Task: estimate the rVV10 result for C7H6ClNO4S (P-1) (-1% uniaxial strain along [001]) (remark: doubtful: the cell may not be fully relaxed).
Answer: E$_{strained}$ − E$_{unstrained}$ 0.081 meV/atom and longitudinal stress in uniaxial tension (+) or compression (−) -0.161 GPa

Q: What does DFT-PBEsol give for Ti$_{4}$NbCN$_{4}$ (R3m, #160)?
A: The density of states within about 0.2 eV of the Fermi energy is 0.387 states/eV per atom.

Q: What does DFT-PBEsol give for Mn$_{3}$Ge (P6$_{3}$/mmc, #194)?
A: The formation enthalpy is -0.10 eV/atom.

Q: What does rVV10 give for C2H6Cl2STe (P21)?
A: The formation enthalpy is -0.33 eV/atom.

In the lab, unstrained CdSe (zincblende, F-43m) shows a band gap of 1.7 eV (300 K).
Task: estimate the mBEEF result for sphalerite-type cadmium selenide (+0.8% biaxial strain in the (110) plane).
Answer: calculated E$_{gap}$ 1.16 eV

Q: What does rVV10 give for C$_{6}$H$_{2}$B$_{2}$F$_{2}$Se$_{4}$ (P$\bar{1}$, #2)?
A: The formation enthalpy is -0.39 eV/atom.

Task: estimate the PET-OMat-S (machine-learned potential) result for Ti$_{8}$Mn$_{3}$Ag (P4/mmm, #123).
Answer: lowest zone-center optical phonon frequency (negative if imaginary) 31.18 cm⁻¹

Task: estimate the HSE12s result for CaZrN$_{2}$ (I4$_{1}$/amd, #141).
Answer: calculated E$_{gap}$ 1.06 eV